DFT results

Task: estimate the r2SCAN meta-GGA result for an In atom (bonded to 5 O; to 6 O without the defect; 2.56 Å from the defect) at an O vacancy (charge +2; the missing O was bonded to 3 In and 1 Ga; nearest metals Ga at 2.1 Å, In at 2.3 Å, In at 2.6 Å, In at 2.6 Å and Ga at 3.3 Å) in amorphous InGaZnO4 of low density (5.53 g/cm³) (remark: such values missed their lab check, which had only other elements; a learned potential made the glass; includes a lasting rearrangement of the glass).
Answer: ¹¹⁵In NQCC (C_Q) 123 MHz and η (EFG) 0.68